## O vacancy in the near-interface region of SiO₂ on polar-face Al₀.₂₅Ga₀.₇₅N, a-SiO₂, 1.4 Å from interface 1 on metal-polar Al₀.₂₅Ga₀.₇₅N(0001), 1 Ga + 2 Si nearest neighbours
r²SCAN results
remark: one site in one model; a metastable level in HSE06; includes a wider rearrangement of the stack; the carrier is trapped on other atoms nearby; not converged with the cell's size; the same calculation in HSE06 missed its lab check
E(+2/+1) − E_V, with E_V of Al₀.₂₅Ga₀.₇₅N: 2.14 eV
E(+1/0) − E_V, with E_V of Al₀.₂₅Ga₀.₇₅N: 2.22 eV